crystal; symmetry; case; method; remark; calculated band gap [eV]; experiment
Os2Sb2TeS; P-1; -3.6% uniaxial strain along [010], other dimensions held; HSEsol; -; 1.27; -
YVNi2Sn2; R3m, rhombohedral; -; GW (G0W0 from PBE); -; 0.60; -
Na3GaI4; I4/mmm, tetragonal; uniaxially strained by +1.5% along [110]; GGA-PBEsol; -; 1.85; -
NiAgPd2In2; P3m1; +2% biaxial strain in the (11-20) plane, other dimensions held; TM; -; 0.00; -
MgFePd6; P4/mmm, tetragonal; (001)-plane biaxial strain: -2%; MVS; -; 0.00; -
Mg3InSn4; Pmmm, orthorhombic; -; BEEF-vdW; -; 0.00; -
Sc5Ag4Al; P4/mmm; +1.5% biaxial strain in the (100) plane; GGA-PBEsol; -; 0.00; -
Mg2AsP7; P1, triclinic; uniaxial ε_[001] = -3%, ε_⊥ = 0; HSE; -; 0.93; -
VTi2Si3C6; P3m1; -; LDA; -; 0.00; -
Mg2ZnAl2; P2/m, monoclinic; -; TM; -; 0.00; -
C10H24P2O4; C2/m, monoclinic; uniaxially strained by -1% along [001]; HSE06+D3(BJ); -; 4.88; -
NiTa2Cl12; P-1, triclinic; -; GW (G0W0 from r2SCAN); -; 4.14; -
TaPt6Ga; P4/mmm; -; optB88-vdW; -; 0.00; -
Au2GaAsSe4; I-4; on the lattice of Ag2GaAsSe4; PBE0-1/3; -; 2.03; -
Hf5Co; Cmmm; on the lattice of Nb5Co; HSE12; -; 0.00; -
LiNbO2; P63/mmc; -3.6% uniaxial strain along [11-20], other dimensions held; r²SCAN; -; 1.69; -
Ge2H2Cl4; P21/c, monoclinic; lattice parameters set to Si2H2Cl4 values; HSE06+D3(BJ); -; 5.40; -
Pb4Cd2Se3Te3; Cm, monoclinic; under 3 GPa pressure; r²SCAN; -; 0.50; -
isoferroplatinum (FePt3); -; (001)-plane biaxial strain: -0.8%; GGA-PBEsol; not the ground state; 0.00; -
Zn7S3Se4; Imm2, orthorhombic; (001)-plane biaxial strain: -1%; HSE; -; 2.57; -
BiZnPTe; R-3m, rhombohedral; -; rev-vdW-DF2; -; 0.33; -
Ba4Sr6PdPt; Pmmm; -; r²SCAN; -; 0.00; -
BaAuGa2; Cmcm, orthorhombic; lattice parameters set to BaCuGa2 values; r²SCAN; -; 0.00; -
Cd3Zn5S4Se4; P3m1; at 2 GPa; GGA-PBEsol; -; 0.75; -
Y3AuIn5; P-62m, hexagonal; -; HSE; -; 0.00; -
Ti3Co3IrAl; C2221, orthorhombic; -; HSE; -; 0.00; -
tetragonal CaTiO3; -; uniaxially strained by +0.8% along [100]; GW (G0W0 from r2SCAN); -; 3.93; unstrained CaTiO3 (Pnma): band gap = 3.5 eV (approximate value)
CaCdAl4Ge2; R-3m, rhombohedral; -; BEEF-vdW; -; 0.00; -
ZrMnZn3Hg; R3m, rhombohedral; uniaxially strained by +2.4% along [0001]; HSE12s; -; 0.00; -
Ge3S4Te2; P3m1; +1% biaxial strain in the (0001) plane, other dimensions held; r2SCAN+D3(BJ); -; 0.00; -
CsNa2TaSe3O; Cm, monoclinic; -; evGW0@r2SCAN; -; 4.76; -
K3TaSeTe3; R3m, rhombohedral; uniaxial ε_[0001] = +1%, ε_⊥ = 0; HSE; -; 2.07; -